DFT (PBEsol) predicts that tetragonal CdTiN2 (I-42d) (on the lattice of ZnTiN2) has a C33 of 308.5 GPa, a C44 of 34.45 GPa, a VRH Poisson's ratio of 0.459, a polycrystalline longitudinal elastic wave velocity vl of 6.825 km/s, a polycrystalline transverse sound velocity of 1.870 km/s and a θD from the mean sound velocity of 279.0 K.